1. Zn6TiO8 [Fm-3m, no. 225]: optPBE-vdW m_e* 0.23 mₑ